With DFT-r2SCAN, we obtain for In$_{7}$Co$_{3}$ (Im$\bar{3}$m) an a-axis length of 9.267 Å. With HISS, we obtain for TiSrF$_{6}$ (R$\bar{3}$m) a conduction-band effective mass of 4.88 m_0. Calculations on Ir$_\text{Rh}$ in In$_{3}$Rh$_{2}$Hf$_{3}$ (P$\bar{6}$2m) (1 in 6) with GAM yield a substitution energy of 0.0 eV. Calculations on Ga$_\text{Mo}$ in VMoSe$_{2}$Te$_{2}$ (P3m1) (1 in 4) with r²SCAN+rVV10 (remark: doubtful) yield an a-axis length of 3.509 Å, a c-axis length of 13.55 Å, an average nearest-neighbor distance at the 6-coordinate dopant site of 2.749 Å and a ΔV/V (per-atom volumes) of 3.988 %.